DFT results

K3TaSe4 (Pnma) by r2SCAN+rVV10 → ρ 4.00 g/cm3, energy relative to competing phases -157 meV per atom, energy of cohesion 4.06 eV atom⁻¹